Computed values

## Ta2O5 (C2/m), electrons
HSE06 with spin–orbit coupling results
peak τ-scaled power factor σS²/τ at 300 K under the constraint abs(S) ≥ 100 μV K⁻¹: 6.1 ×10¹⁰ W/(m K² s)
peak τ-scaled power factor σS²/τ at 600 K under the constraint abs(S) ≥ 100 μV K⁻¹: 32 ×10¹⁰ W/(m K² s)

## PbPo (Fm-3m, no. 225), electrons in the conduction band
HSE06 with spin–orbit coupling results
(PF/τ)_max (300 K): 20 ×10¹⁰ W/(m K² s)
(PF/τ)_max (600 K): 56 ×10¹⁰ W/(m K² s)
(PF/τ)_max (900 K): 100 ×10¹⁰ W/(m K² s)